Task: estimate the LDA on r²SCAN+rVV10 geometries result for a free-standing (-111) film of 6 cation layers cut from monoclinic (P21/c) ZrO2 (2×1 cell, bare, doped with 2 Y for Zr and 1 O vacancy per 89 Å² cell, dopants in the middle layers) (remark: not checked against measurements).
Answer: solution energy relative to bixbyite Y$_2$O$_3$ and monoclinic ZrO$_2$ 0.660 eV per Y and absolute change on doping in the vacuum-level difference between the two faces 0.13 eV